{"formula": "rhombohedral bismuth(III) selenide", "sg": "R-3m, no. 166", "case": "substitutional Mn impurity at the Bi site", "xc": "HSE06 hybrid DFT", "remark": "this charge state isn't settled", "minimum Mn–Se interatomic distance in charge state -1 [Å]": 2.71, "Mn displacement from the ideal lattice site, charge state -1 [Å]": 0.13}